Computed values

Ta2MoRh (P4/mmm)
functional: r2SCAN meta-GGA
mean interband ε″ (800–2500 nm): 37

cubic perovskite AgNiF3 (Pm-3m)
functional: HSE06 hybrid DFT
calculated smallest valence-to-conduction band separation at the same k-point: 3.70 eV